Calculated properties

tetragonal Ru2Co3Ni3 (P-4m2) was studied in DFT (PBE) (remark: doubtful), where its formation energy per atom equals 0.15 eV atom⁻¹.
Within DFT (PBEsol), a 2D slab of NiSe (both in-plane lattice constants changed by +2%) is found to have a DOS within ~0.2 eV of EF of 1.181 states/eV per atom, a total energy per atom referenced to zero strain of 2.446 meV/atom and a mean normal membrane stress (tension positive) of 0.755 N/m.